Calculated properties

BaSrLa2Zn4Si4 (space group C2/m) | DFT-LDA (remark: doubtful: it includes the strain energy of another functional's geometry) | formation energy referenced to the P-3m1 phases of BaLaZn₂Si₂ and SrLaZn₂Si₂: 4.780 meV atom⁻¹